HSE06 ΔSCF on r2SCAN+rVV10 geometries gives a Cl atom (bonded to Hf; accepting an H bond from O; one of 2 alike) of intact adsorbed HfCl4 on hydroxyl-covered α-Al2O3(1-102) bearing 4.1 bridging and 4.1 terminal OH per nm² (coverage 0.82 per nm²) (remark: not checked against measurements; a bond of the surface opens) a Cl 2p3/2 binding energy minus that of Cl bonded to Hf in gaseous HfCl4 of -3.30 eV.
PBEsol ΔSCF on r2SCAN+rVV10 geometries predicts that a Cl atom (in Cl3W; bonded to W) of the adsorbed product of the step WCl4* → WCl3* + Cl* (earlier: WCl5 dissociates at its bond to Cl) on bare (111)-oriented rhodium surface (coverage 1.01 per nm²) (remark: not checked against measurements; the product may have lower forms) has a ΔBE(Cl 2p3/2) vs. Cl bonded to H in HCl(g) (adsorbate-free surface work function Φ added) of -3.99 eV.
r2SCAN ΔSCF on r2SCAN+rVV10 geometries gives a Cl atom (in Cl3Si; bonded to Si, and to Ga of the surface) of reacted SiCl4 (split into Cl3Si (on Ga and N) and Cl (on Ga)) on bare GaN(10-10) (coverage 1.01 per nm²) (remark: not checked against measurements; other products may be lower) a Cl 2p3/2 binding energy minus that of Cl bonded to Si in gaseous SiCl4 of -1.28 eV, an initial-state contribution to the Cl 2p3/2 core-level shift relative to Cl bonded to Si in gas-phase SiCl4 of 0.50 eV and a Cl 2p3/2 core-level shift minus its initial-state part, relative to Cl bonded to Si in gas-phase SiCl4 of -1.78 eV.
HSE06 ΔSCF on r2SCAN+rVV10 geometries predicts that a Cl atom (bonded to O of the surface) of reacted Cl2 (split into Cl (on O) and Cl (on Ga)) on clean β-Ga2O3(010) surface (coverage 0.73 per nm²) (remark: not checked against measurements; the surface is metastable, as it has a lower form; other products may be lower; less sure, as electrons probably drifted into a level that the hole pulls down) has a Cl 2p3/2 binding energy shift relative to Cl bonded to Cl in gas-phase Cl2 of -0.39 eV.
HSE06 ΔSCF on r2SCAN+rVV10 geometries predicts that a Cl atom (in Cl3Ti; bonded to Ti; one of 3 alike) of the adsorbed product of the step S-H* + TiCl4 → S-TiCl3* + HCl on zb-ZnS(110) with one H2S per outermost Zn, 1/3 dissociated into SH + H (coverage 0.82 per nm²) (remark: not checked against measurements; the surface is metastable, as it has a lower form; the product may have lower forms) has a Cl 2p3/2 binding energy minus that of Cl bonded to Ti in gaseous TiCl4 of -2.13 eV.
PBEsol ΔSCF on r2SCAN+rVV10 geometries predicts that a Cl atom (bonded to Ga of the surface) of the adsorbed product of the step TiCl4 → TiCl3* + Cl* on clean GaAs(110) (coverage 0.74 per nm²) (remark: not checked against measurements; the product may have lower forms) has a Cl 2p3/2 binding energy minus that of Cl bonded to Ti in gaseous TiCl4 of -3.15 eV.
PBEsol ΔSCF on r2SCAN+rVV10 geometries gives a Cl atom (bonded to Ta; Cl-Ta 2.33 Å) of intact adsorbed TaCl5 on bare monoclinic HfO2(001) (coverage 0.95 per nm²) (remark: not checked against measurements; the surface is metastable, as it has a lower form; at best metastable, as a reacted form is lower) a Cl 2p3/2 chemical shift referenced to gas-phase TaCl5, mean of 5 Cl bonded to Ta of -1.12 eV.
HSE06 ΔSCF on r2SCAN+rVV10 geometries predicts that a Cl atom (bonded to Ta; Cl-Ta 2.31 Å; one of 4 alike) of intact adsorbed TaCl5 on alpha-quartz SiO2(0001) bearing 9.7 geminal silanol groups per square nanometer (coverage 0.70 per nm²) (remark: not checked against measurements) has a Cl 2p3/2 chemical shift referenced to gas-phase TaCl5, mean of 5 Cl bonded to Ta of -1.22 eV.
RPBE ΔSCF on r2SCAN+rVV10 geometries predicts that a Cl atom (bonded to Si and Ni of the surface) of reacted NbCl5 (split into Cl3Nb (on Ni and Si), Cl (on Si) and Cl (on Ni and Si)) on clean NiSi(010) slab (Miller indices referred to the Pnma cell with b shortest) (coverage 0.89 per nm²) (remark: not checked against measurements; the thin slab distorts; the surface is metastable, as it has a lower form; other products may be lower) has a ΔEB(Cl 2p3/2) + Φ(adsorbate-free surface), relative to the average over 5 Cl bonded to Nb in gaseous NbCl5 of -2.91 eV.
r2SCAN ΔSCF on r2SCAN+rVV10 geometries gives a Cl atom (bonded to Hf) of intact adsorbed HfCl4 on hydroxylated hexagonal La2O3(0001) with a surface OH concentration of 10.0 × 10¹⁴ cm⁻² (coverage 0.83 per nm²) (remark: not checked against measurements; one of several forms of this termination; the surface is metastable, as it has a lower form; a bond of the surface opens; a little less sure, as it converged slowly) a Cl 2p3/2 binding energy minus that of Cl bonded to Hf in gaseous HfCl4 of -4.54 eV and a Cl 2p3/2 core-level shift minus its initial-state part, relative to Cl bonded to Hf in gas-phase HfCl4 of -1.01 eV.
HSE06 ΔSCF on r2SCAN+rVV10 geometries predicts that a Cl atom (in Cl3W; bonded to W, and to Si of the surface; one of 2 alike) of reacted WCl5 (split into Cl3W (on Si) and 2 × Cl (on Si)) on bare Si(100), with buckled dimers (p(2×2)) (coverage 0.85 per nm²) (remark: not checked against measurements; other products may be lower) has a Cl 2p3/2 binding energy minus that of Cl bonded to H in gaseous HCl of -2.53 eV.
r2SCAN ΔSCF on r2SCAN+rVV10 geometries predicts that a Cl atom (in ClH2Si; bonded to Si) of reacted SiH2Cl2 (split into ClH2Si (on P) and Cl (on In)) on bare InP(110) (coverage 0.68 per nm²) (remark: not checked against measurements; other products may be lower) has a Cl 2p3/2 binding energy minus that of Cl bonded to Si in gaseous SiH2Cl2 of -1.54 eV, an initial-state contribution to the Cl 2p3/2 core-level shift relative to Cl bonded to Si in gas-phase SiH2Cl2 of 0.54 eV and a Cl 2p3/2 core-level shift minus its initial-state part, relative to Cl bonded to Si in gas-phase SiH2Cl2 of -2.08 eV.